Task: estimate the DFT (r2SCAN) result for Ga<sub>Al</sub> in AlAsCdSe in R3m (sublattice concentration 1/7).
Answer: lattice constant a 4.119 angstrom, cell length c 20.76 angstrom, mean distance between the dopant and its 4 nearest neighbours 2.481 angstrom and lattice volume change on a per-atom basis 0.073 %

Q: What does BEEF-vdW give for Ba<sub>2</sub>O<sub>5</sub>W in Pnma (remark: doubtful: it includes the strain energy of another functional's geometry)?
A: The formation energy is -2.78 eV per atom.

Q: What does MACE-MPA-0 (machine-learned potential) give for LaNi<sub>3</sub>Zn<sub>2</sub> in Cmcm?
A: The minimum optical phonon frequency ω<sub>min</sub> at the Γ point (imaginary modes negative) is 32.02 cm⁻¹.

Task: estimate the hybrid DFT (HSE06) result for Y<sub>Ir</sub> in Ir (sublattice concentration 1/27).
Answer: density of states within about 0.4 eV of the Fermi energy 0.710 states/eV per atom